DFT results

RaSbO$_{2}$Cl [Cmcm, no. 63]; r2SCAN shifted to the HSE06 gap; optical absorption edge at 1 μm⁻¹ (direct transitions only) 4.52 eV; calculated energy difference ΔE (absorption onset minus band gap) 0.75 eV; optical absorption edge at 10 μm⁻¹ (direct transitions only) 5.08 eV; α at 589 nm (direct transitions only) 0.00 per μm; ideal solar cell efficiency for a 0.5 μm thick absorber with direct absorption only 0.0 %
Na$_{2}$Mg(PO$_{4}$)F [Pbcn, no. 60]; r2SCAN shifted to the HSE06 gap; optical absorption edge at 1 μm⁻¹ (direct transitions only) 7.99 eV; calculated energy difference ΔE (absorption onset minus band gap) 1.22 eV; optical absorption edge at 10 μm⁻¹ (direct transitions only) 8.48 eV; α at 589 nm (direct transitions only) 0.00 per μm; ideal solar cell efficiency for a 0.5 μm thick absorber with direct absorption only 0.0 %
C$_{10}$H$_{12}$N$_{2}$O$_{5}$ [P2$_{1}$, no. 4]; r2SCAN+rVV10 shifted to the HSE06 gap; optical absorption edge at 1 μm⁻¹ (direct transitions only) 4.70 eV; calculated energy difference ΔE (absorption onset minus band gap) 0.05 eV; optical absorption edge at 10 μm⁻¹ (direct transitions only) 4.70 eV; α at 589 nm (direct transitions only) 0.00 per μm; ideal solar cell efficiency for a 0.5 μm thick absorber with direct absorption only 0.0 %
NaAg$_{2}$PuCl$_{6}$ [R$\bar{3}$, no. 148]; r2SCAN+rVV10 shifted to the HSE06 gap; optical absorption edge at 1 μm⁻¹ (direct transitions only) 4.89 eV; calculated energy difference ΔE (absorption onset minus band gap) 1.35 eV; optical absorption edge at 10 μm⁻¹ (direct transitions only) 4.95 eV; α at 589 nm (direct transitions only) 0.00 per μm; ideal solar cell efficiency for a 0.5 μm thick absorber with direct absorption only 0.3 %
C$_{4}$H$_{5}$CdN$_{2}$O$_{4}$P [P2$_{1}$/c, no. 14]; r2SCAN+rVV10 shifted to the HSE06 gap; optical absorption edge at 1 μm⁻¹ (direct transitions only) 4.18 eV; calculated energy difference ΔE (absorption onset minus band gap) 0.18 eV; optical absorption edge at 10 μm⁻¹ (direct transitions only) 4.91 eV; α at 589 nm (direct transitions only) 0.00 per μm; ideal solar cell efficiency for a 0.5 μm thick absorber with direct absorption only 0.0 %
RbGeBr$_{2}$F [P2$_{1}$/m, no. 11]; r2SCAN+rVV10 shifted to the HSE06 gap; optical absorption edge at 1 μm⁻¹ (direct transitions only) 4.50 eV; calculated energy difference ΔE (absorption onset minus band gap) 0.09 eV; optical absorption edge at 10 μm⁻¹ (direct transitions only) 4.86 eV; α at 589 nm (direct transitions only) 0.00 per μm; ideal solar cell efficiency for a 0.5 μm thick absorber with direct absorption only 0.0 %
Sr$_{2}$Ga$_{2}$SiO$_{7}$ [P2$_{1}$, no. 4]; r2SCAN shifted to the HSE06 gap; optical absorption edge at 1 μm⁻¹ (direct transitions only) 5.51 eV; calculated energy difference ΔE (absorption onset minus band gap) 0.23 eV; optical absorption edge at 10 μm⁻¹ (direct transitions only) 6.33 eV; α at 589 nm (direct transitions only) 0.00 per μm; ideal solar cell efficiency for a 0.5 μm thick absorber with direct absorption only 0.0 %
K$_{3}$La$_{2}$BiS$_{6}$ [C2/m, no. 12]; r2SCAN shifted to the HSE06 gap with spin–orbit coupling; optical absorption edge at 1 μm⁻¹ (direct transitions only) 3.23 eV; calculated energy difference ΔE (absorption onset minus band gap) 0.04 eV; optical absorption edge at 10 μm⁻¹ (direct transitions only) 3.23 eV; α at 589 nm (direct transitions only) 0.00 per μm; ideal solar cell efficiency for a 0.5 μm thick absorber with direct absorption only 2.6 %